Crystal & Space group & Case & Method & Remark & Result \\
\hline
single Co adatom on the Mo(211) surface & - & - & r²SCAN+rVV10 & this method missed its lab check on metal adatoms; functionals disagree on its spin; the slab's magnetism may be an artefact & adsorption energy referenced to the isolated gas-phase atom (negative if bound) -4.574 eV \\
amorphous Zr2Al2O7 & - & reaction Al-O + HCl → Al-Cl + H-O of one molecule with one Al-O bond, at one 2.08 Å bond picked as typical, with the attacked Al bonded to 5 O, and the leaving O to 2 Al and 2 Zr at angles of 91°, 94° and 109° to the bond, in the product & r²SCAN+rVV10 & a learned potential made the glass; other bonds change too; the molecule falls apart with no barrier & interatomic distance from the attacked Al center to the leaving-group O 3.15 Å; separation between the Al under attack and the incoming molecule's Cl 2.41 Å; distance between the Cl of the molecule and the transferred H 3.60 Å; distance d(O–H) between the leaving and transferred atoms 0.98 Å \\
the reaction Al(N(CH3)2)* → Al* + N(CH3)2* on Al/Cu-terminated η2-CuAl(001) (axes b < c < a) & - & - & optB88-vdW//rev-vdW-DF2 & this method puts whole depositions too far uphill & energy of reaction with all species adsorbed separately 0.19 eV \\
unsupported 5-cation-layer ZrO2 (211) slab cleaved from the antipolar Pbca phase & - & Miller indices referred to a 10.1 × 5.3 × 5.1 Å cell, NH substituted for O, 4 per 91 Å² surface cell on each side & r²SCAN+rVV10 & not checked against measurements & average net cation charge from Bader analysis in cation layer 1 from the surface, mean of both surfaces 2.60 e; average net cation charge from Bader analysis in cation layer 2 from the surface, mean of both surfaces 2.68 e; average net cation charge from Bader analysis in cation layer 3 from the surface, mean of both surfaces 2.68 e \\
gas-phase dissociation Pt(OH)(dmap)⁻ → Pt(dmap) + OH⁻ & - & dmap: 1-dimethylamino-2-propoxo & ωB97M-V//ωB97X-D3(BJ) & not checked against measurements & dissociation energy D_0 3.34 eV \\
cubic diamond (C) & - & germanium–carbon complex (Ge_C–C_i), net charge +1, C1 with pseudo-Cs symmetry & RPBE at r²SCAN's lattice & - & minimum C-C bond distance at the defect site 1.302 Å \\
gaseous InC7H17O2, the monomer of In2(mmp)2(Me)4 & - & of the crystal in space group P21/c, Z = 2 (primitive cell) & rev-vdW-DF2 & - & lowest harmonic vibrational frequency 24 cm⁻¹ \\
amorphous SiO2 with 1.4 free OH per nm² & - & one impact of a neutral 50 eV Ar atom, incident at 75° from the normal, on a line that passes 1.09 Å from O 0.7 Å below the top and 0.87 Å from Si 1.7 Å below the top, slab at 0 K & RPBE on r²SCAN geometries & not checked against measurements; one trajectory, not a mean; a learned potential made the glass & net impact-induced energy change after slab relaxation, counting departed species at rest and taking the unimpacted slab plus free projectile as zero 2.33 eV \\
Ti2CN & I41/amd & Sn migration by the vacancy mechanism, an ordered alloy, on Ti's site, paired with a vacancy of Ti & optB86b-vdW on r²SCAN geometries & not checked against measurements & binding energy of the solute–vacancy pair (positive values mean binding) 0.30 eV \\
SiCH3 on the (101) face of Al/Cu-terminated θ-CuAl2 & - & - & optB88-vdW//rev-vdW-DF2 & the same calculation in rev-vdW-DF2 missed its lab check & reaction energy to form it from the gases CH4, SiH4 and H2 0.29 eV \\
a regular Si-Si bond near the interface of SiO2 on Si(001) (model 2) & - & 1.9 Å into the Si from interface 1, total charge 0, reaction: Si-Si + HF → Si-F + H-Si & RPBE & one path at one site in one model; an end point may not be fully relaxed; the reactants have a lower arrangement; not checked against measurements & forward reaction barrier 1.42 eV; ΔE = E_final − E_initial -0.60 eV \\
cubic Al3InP4 & P-43m, #215 & substitutional lithium on the indium site (Li_In), alloy with ordered site occupancies & HSE06 & - & shortest Li–P bond length, q = 0 2.38 Å; magnitude of the Li displacement from its lattice site for defect charge 0 0.03 Å; shortest Li–P bond length, q = -1 2.37 Å; magnitude of the Li displacement from its lattice site for defect charge -1 0.05 Å; shortest Li–P bond length, q = -2 2.40 Å; magnitude of the Li displacement from its lattice site for defect charge -2 0.00 Å \\